Calculated properties

Formula  Symmetry  Method  Result
Tl$_{2}$AgI$_{3}$  R$\bar{3}$  HSE06  calculated least direct gap 3.29 eV; calculated band gap with spin-orbit coupling 2.82 eV; calculated least direct gap with spin-orbit coupling 3.02 eV
BaMoF7  P21/m  r2SCAN+U  electron mass (at 18° from c) 5.4 m_e; electron mass (along b) 10 m_e; electron mass (at 18° from the normal to the bc plane) 19 m_e
IrAgB  Fdd2  r²SCAN  absorption of a small sphere in water (400 to 700 nm) 13 μm²/μm³; absorption of a small sphere in water (700 to 1350 nm) 5.5 μm²/μm³
tetragonal KN3  I4/mcm  r²SCAN  distance to the next valence band 0.26 eV